Calculated properties

Compound	System	Functional	Remark	Interaction potential at an internuclear distance of 0.45 Å [eV]	Interaction potential at an internuclear distance of 0.5 Å [eV]	Interaction potential at an internuclear distance of 0.6 Å [eV]	Interaction potential at an internuclear distance of 0.7 Å [eV]	Interaction potential at an internuclear distance of 0.8 Å [eV]	Interaction potential at an internuclear distance of 0.9 Å [eV]
free pair of neutral phosphorus and cesium atoms	most stable electronic state found, E = 0 for the dissociated atoms	scalar-relativistic CCSD(T)	not checked against measurements	1995.0	1499.9	896.7	544.9	347.1	233.9